Computed values

Task: estimate the GW (G₀W₀@PBE) result for Al4Si3GeO14 [R-3m] (on the lattice of Sc4Si3GeO14).
Answer: onset of strong absorption (10 per μm) 5.665 eV, reflectance at 589 nm 8.760 %, refractive index at 589 nm 1.841, extinction coefficient at 589 nm 0.000, refractive index at 193 nm 2.146 and extinction coefficient at 193 nm 0.309

Task: estimate the hybrid DFT (HSE06) result for Au2BiScSe4 [Amm2].
Answer: onset of strong absorption (10 per μm) 1.674 eV, reflectance at 589 nm 40.19 %, refractive index at 589 nm 4.252, extinction coefficient at 589 nm 0.923, refractive index at 193 nm 1.642 and extinction coefficient at 193 nm 1.804

Q: What does rVV10 give for Kr [Fm-3m]?
A: The onset of strong absorption (10 per μm) is 7.477 eV, the reflectance at 589 nm is 4.566 %, the refractive index at 589 nm is 1.544, the extinction coefficient at 589 nm is 0.000, the refractive index at 193 nm is 1.754 and the extinction coefficient at 193 nm is 0.000.
Experiment gives Kr (solid, Fm-3m) a refractive index of 1.346 (at 546.1 nm, solid at the triple point).

Q: What does hybrid DFT (HSE06) give for InZnI3 [C2/m]?
A: The onset of strong absorption (10 per μm) is 3.755 eV, the reflectance at 589 nm is 16.54 %, the refractive index at 589 nm is 2.371, the extinction coefficient at 589 nm is 0.000, the refractive index at 193 nm is 1.567 and the extinction coefficient at 193 nm is 1.574.

Q: What does DFT (r2SCAN) give for ordered Ga0.4Al0.6P [Cm] (+0.75% [100] uniaxial strain)?
A: The onset of strong absorption (10 per μm) is 3.437 eV, the reflectance at 589 nm is 26.95 %, the refractive index at 589 nm is 3.159, the extinction coefficient at 589 nm is 0.000, the refractive index at 193 nm is 1.584 and the extinction coefficient at 193 nm is 3.044.

Task: estimate the hybrid DFT (HSE06) result for NaCdF3 [R3c] (-1% uniaxial strain along [11-20]).
Answer: onset of strong absorption (10 per μm) 6.959 eV, reflectance at 589 nm 2.504 %, refractive index at 589 nm 1.376, extinction coefficient at 589 nm 0.000, refractive index at 193 nm 1.573 and extinction coefficient at 193 nm 0.028

Task: estimate the r²SCAN+D3(BJ) result for CH6N3O4Re [P-1] (at p = 4 GPa).
Answer: onset of strong absorption (10 per μm) 4.466 eV, reflectance at 589 nm 11.71 %, refractive index at 589 nm 2.040, extinction coefficient at 589 nm 0.000, refractive index at 193 nm 2.065 and extinction coefficient at 193 nm 0.580

Task: estimate the DFT (r2SCAN) result for cubic perovskite PbSnO3.
Answer: onset of strong absorption (10 per μm) 3.951 eV, reflectance at 589 nm 17.59 %, refractive index at 589 nm 2.445, extinction coefficient at 589 nm 0.000, refractive index at 193 nm 2.166 and extinction coefficient at 193 nm 1.843

Task: estimate the HLE17 result for 2H-WTe2 [P63/mmc] (+1.5% uniaxial strain along [11-20], other dimensions held) (remark: doubtful).
Answer: onset of strong absorption (10 per μm) 1.196 eV

Task: estimate the DFT (r2SCAN) result for InB2NAsP [Pm].
Answer: onset of strong absorption (10 per μm) 2.624 eV, reflectance at 589 nm 29.64 %, refractive index at 589 nm 3.372, extinction coefficient at 589 nm 0.237, refractive index at 193 nm 2.457 and extinction coefficient at 193 nm 2.485

Q: What does HSE06+D3 give for Sb2S3 [P21/m]?
A: The onset of strong absorption (10 per μm) is 2.070 eV, the reflectance at 589 nm is 41.37 %, the refractive index at 589 nm is 4.542, the extinction coefficient at 589 nm is 0.523, the refractive index at 193 nm is 1.540 and the extinction coefficient at 193 nm is 2.004.
As measured, Sb2S3 (amorphous) has a refractive index of 2.943 (at 800 nm, ellipsometry).

Q: What does PBE0 give for SeO2 [P42/mbc] (-2.4% [100] uniaxial strain)?
A: The onset of strong absorption (10 per μm) is 6.155 eV, the reflectance at 589 nm is 10.42 %, the refractive index at 589 nm is 1.953, the extinction coefficient at 589 nm is 0.000, the refractive index at 193 nm is 2.907 and the extinction coefficient at 193 nm is 0.429.
Measurements on unstrained SeO2 (P42/mbc) find a refractive index of 1.76 (at 589 nm).